Computed values

Compound	Space group	Case	Theory	Largest shift of a host atom [Å]
Al8P6AsSb	Amm2, no. 38	neutral interstitial antimony, simulation box of 32 atoms	r²SCAN	1.918
LaY2InO	P4/mmm, no. 123	neutral interstitial oxygen, simulation box of 30 atoms	r²SCAN	0.315
MgSc2Mn	P4/mmm, no. 123	neutral carbon interstitial, simulation box of 32 atoms	PBEsol	0.188
Sc6RuBi2	P-62m	neutral Sc vacancy (12-fold site), 27-atom cell	r²SCAN	0.166
GaAl5N4P2	Cm, no. 8	neutral aluminum monovacancy (site 3 of 5), simulation box of 24 atoms	r²SCAN	0.664
Al2Te2ClBr	Cm	neutral Br interstitial, 36-atom cell	r2SCAN+D3(BJ)	2.318
Cs2V5O13	I4mm	neutral Ne interstitial, 40-atom cell	r²SCAN	0.017
SbP	P-1, no. 2	neutral antimony-on-phosphorus antisite, simulation box of 36 atoms	r2SCAN+D3(BJ)	0.237
Mn6BGe2	P-62m, no. 189	neutral manganese monovacancy (14-fold site), simulation box of 27 atoms	r²SCAN	0.090
Ba3Ti2PbO9	P-3m1	neutral Ba interstitial, 30-atom cell	HSE06	0.855
Sc2HfIr9	P4/mmm, no. 123	neutral oxygen interstitial, simulation box of 24 atoms	r²SCAN	0.160
Hf4ZrTiN6	P3, no. 143	neutral interstitial nitrogen, simulation box of 36 atoms	r²SCAN	0.587